## rhombohedral hafnium disulphide (space group R-3m, #166)
GW (G0W0 from r2SCAN) results
calculated electronic band gap: 2.2 eV
experiment: HfS2 (P-3m1): band gap = 1.9 eV

## NaLiTe (space group P4/nmm)
PBEsol+D3(BJ) results
calculated minimum direct energy gap: 2.440 eV

## trigonal BeCdHgSe3 (space group P3m1, #156)
HSE03 results
calculated minimum direct energy gap: 1.071 eV

## trigonal TiSnTaS6 (space group P3m1, #156)
rVV10 results
volume: 21 Å3/atom

## orthorhombic CoCuAl2 (space group Imm2, #44)
r2SCAN results
min. optical phonon freq. at Γ (imag. as negative): 154.0 1/cm

## rhombohedral SrNiCuGa (space group R3m, #160)
HSE06 results
volume: 20 Å3/atom

## cubic Li2CuP (space group F-43m, #216)
PBEsol results
bulk modulus B0: 79 GPa

## monoclinic InAl2SbAs2 (space group Cm, #8)
MN15-L results
remark: doubtful
electron band mass: 0.34 m0

## rhombohedral AcGaF6 (space group R-3m, #166)
PET-MAD-S 1.6+D3(BJ) (machine-learned potential) results
remark: without LO-TO splitting
highest optical phonon frequency at Γ: 603 1/cm

## tetragonal Al2S2Te (space group I41md, #109)
PET-MAD-S 1.6 (machine-learned potential) results
remark: without LO-TO splitting
highest optical phonon frequency at Γ: 481 1/cm

## GdTaO4 (space group P2/c), -1% biaxial strain in the (001) plane
PBEsol results
remark: without LO-TO splitting
highest optical phonon frequency at Γ: 801 1/cm

## rhombohedral AuSn2Sb (space group R-3m, #166)
r2SCAN results
remark: doubtful
free-carrier plasma energy in the ab plane: 7.484 eV